First-principles data

At the r²SCAN level, a (30$\bar{3}$2) slab of ZrCoIn [P$\bar{6}$2m, #189] shows an E$_{surf}$ of 1.70 J/m². According to r²SCAN, a (0001) slab of beta-moly disilicide has an E$_{surf}$ of 2.12 J/m². At the r2SCAN+rVV10 level, the (10-14) surface of CsScTe2 [R-3m] shows an E$_{surf}$ of 0.32 J/m². According to r²SCAN, a (0 0 1) slab of romarchite (tin(II) oxide) has an E$_{surf}$ of 0.11 J/m². According to r2SCAN+rVV10, a (1 1 2) slab of In$_{4}$BiTe$_{2}$ [I4$_{1}$/amd, #141] has an E$_{surf}$ of 0.35 J/m². At the r2SCAN+rVV10 level, the (210) surface of Sr2TiTaO6 [Fm-3m] shows an E$_{surf}$ of 1.83 J/m². According to r²SCAN, a (1 0 0) slab of FeAlN$_{2}$ [P$\bar{4}$m2, #115] has an E$_{surf}$ of 2.09 J/m². At the r²SCAN level, a (0 0 1) slab of CsCo$_{2}$P$_{2}$ [I4/mmm, #139] shows an E$_{surf}$ of 0.33 J/m². At the r2SCAN+U level, a (11$\bar{2}$0) slab of CrZrSbO$_{6}$ [P$\bar{3}$1c, #163] shows an E$_{surf}$ of 1.58 J/m². At the r2SCAN+D4 level, the (201) surface of α-GeSe [Pnma] shows an E$_{surf}$ of 0.31 J/m². At the r²SCAN level, a (2 1 3) slab of indium(II) oxide [I4/mmm, #139] shows an E$_{surf}$ of 0.88 J/m². According to r²SCAN, a (0 0 1) slab of LiIn$_{2}$AsS$_{2}$ [I$\bar{4}$m2, #119] (remark: may be polar) has an E$_{surf}$ of 1.05 J/m².